Task: estimate the DFT-PBEsol result for Sr2IrO4 in P4/mmm (-3% biaxial strain in the (100) plane).
Answer: highest spin magnetic moment among all atomic sites 1.264 μB, strain-induced change in total energy 28.57 meV atom⁻¹ and mean in-plane stress (negative in compression) -6.550 GPa
When unstrained Sr2IrO4 (I41/acd) is measured, the ordered moment is 0.3 μB (for Ir).

Q: What does DFT-PBEsol give for Li₂NiBr₅ in Cm (+1.6% biaxial strain in the (010) plane, other dimensions held)?
A: The highest spin magnetic moment among all atomic sites is 0.309 μB, the strain-induced change in total energy is 1.323 meV atom⁻¹ and the mean in-plane stress (negative in compression) is 0.580 GPa.

Task: estimate the HSE12s result for FeGaO₄ in I4₁md (-0.8% biaxial strain in the (001) plane).
Answer: highest spin magnetic moment among all atomic sites 3.092 μB

Task: estimate the hybrid DFT (HSE06) result for Ag2CoGeSe4 in Pmn21 (spins parallel).
Answer: highest spin magnetic moment among all atomic sites 2.400 μB